Simulation summary

CoRu7 in P-6m2, hexagonal, substitutional Fe on the Ru site (Fe_{Ru}) (site 4 of 4), with 14.3% iron; DFT-HSE06; N(E) within ~0.4 eV of EF: 0.582 states/eV per atom; spin polarization around the Fermi energy: -1.33 %; total magnetic moment per cell: 4.451 μB; highest spin moment of any atom: 3.274 μB
La3RuSn in P21/m; EV93; N(E) within ~0.2 eV of EF: 0.797 states/eV per atom
Ti2BN(100) slab in Cmcm, orthorhombic, film thickness 6.2 Å; DFT-HSE06; N(E) within ~0.2 eV of EF: 0.370 states/eV per atom
BiIrY in P31m, trigonal, substitutional Sc on the Y site (Sc_{Y}), 1 in every 9 substituted; DFT-r2SCAN; substitution energy: 0.33 eV
AlB2-type VB2 in P6/mmm, hexagonal; PBEsol+DMFT; largest persistent d-electron local moment in the paramagnet: 0.157 μB; maximum short-time (τ = 0) d-shell moment: 1.761 μB
Ti2HfN3 in P4/nmm, tetragonal, substitutional O on the N site (O_{N}) (next to 6 Ti), 1 in every 24 substituted; DFT-PBEsol; N(E) within ~0.4 eV of EF: 0.387 states/eV per atom
MnIn2GeO6 in R3, Ga substituting for Mn, 1 in 4; r2SCAN+rVV10 (remark: doubtful: the moment doesn't fit the electron count, so bands are partly filled on this k-mesh); total magnetic moment per cell: 15 μB; highest spin moment of any atom: 4.278 μB
Sr2OsH6 in Fm-3m, (110) surface, 8.0 Å film; DFT-r2SCAN; ionisation energy: 3.83 eV
InZnNi4Hf2(10-10) slab in P-3m1, trigonal, film thickness 3.6 Å; DFT-r2SCAN; N(E) within ~0.2 eV of EF: 0.841 states/eV per atom
Au3Cu7 in C2/m; PET-OMat-S (machine-learned potential); V/N: 13.7 Å³/atom
Cs2PtF4Cl2 in I4/mmm; SevenNet-0 (machine-learned potential) (remark: without LO-TO splitting); ω_max(Γ): 487 cm-1
Sn3Si3CGe5 in Cm, neutral Ge vacancy (site 2 of 5), 36-atom cell; DFT-HSE06; N(E) within ~0.4 eV of EF: 0.125 states/eV per atom